* Pt$_{2}$Mo$_{5}$Ti in No. 115, neutral interstitial hydrogen (H$_{\mathrm{i}}$), 32-site supercell: r2SCAN largest shift of a host atom 0.072 Å